- rock-salt YN (Fm-3m): HSEsol theoretical VBM–CBM gap 0.97 eV [measured: band gap 1.5 eV]
- jadarite (LiNaHSiB3O8): PBE0 theoretical VBM–CBM gap 7.89 eV
- Tl3AsS4 fangite, structure relaxed with r2SCAN+rVV10: LC-ωPBE theoretical VBM–CBM gap 6.62 eV [measured: band gap 1.8 eV]
- orthorhombic GeS (Pnma), on the r2SCAN+rVV10 structure: CAM-B3LYP theoretical VBM–CBM gap 4.30 eV [measured: band gap 1.6 eV]